r²SCAN gives the v_{Fe}⁰ defect in FePt5 in Cmmm, No. 65 a total magnetic moment difference (cell with one vacancy minus perfect cell) of -5.08 μ_B.
r²SCAN predicts that the LuBi16Mg7O48 (0 1 0) surface in Fmmm, No. 69 has a γ_surf of 1.0 J/m2.
GGA-PBEsol predicts that Ti2NbSi2 in P4/mbm, No. 127 has a net magnetization of 0.0 μ_B/atom.
r2SCAN+rVV10 gives Zn4O(AsO4)2 in P2_1/c, No. 14 a density ρ of 5.22 g cm⁻³, an energy relative to competing phases of 2 meV/atom and an energy of cohesion of 4.15 eV atom⁻¹.